Q: What does B3LYP-D4/C-PCM with 12 explicit outer waters give for the uncharged aqueous species [Te(H3SiO4)(OH)3(H2O)] (square pyramidal, singlet, ligand bound by 1 O, protonated at O ×3; ligand, in any protonation state: silicate)?
A: The mean bond length from Te to the ligand's O is 2.095 Å, the mean bond length from Te to hydroxide is 2.004 Å, the mean bond length from Te to water is 2.789 Å, the number of hydrogen bonds donated to the outer waters is 6 and the number of hydrogen bonds accepted from the outer waters is 5.